RPBE predicts that interstitial oxygen in the Σ5 (310)[001] symmetrical tilt grain boundary of face-centred cubic Cu (oxygen at an areal density of one atom per 0.20 nm² of interface, tensile loading normal to the interface at 0 K, no transverse strain allowed, 40-site bicrystal with a minimum width of 3.6 Å and interfaces 12 Å apart) (remark: not checked against measurements) has a change in ideal tensile strength (ITS) with respect to the undoped grain boundary of -32.7 %.